TaTlF6 (11-20) surface (#166), film 3.9 angstroms in thickness; GGA-PBEsol; EA 3.28 eV
Bi2Sb2Ga2Te9 (#12), 2D sheet, 2L; HSE (remark: doubtful: this k-mesh is coarse for a metal); EA 4.58 eV
bismuth vanadate (100) surface (#5), film 12.6 angstroms in thickness; BLYP+U; EA 4.37 eV
CuS2C2O6F6 (#2), 2D sheet, 1 monolayer; HISS; EA 4.21 eV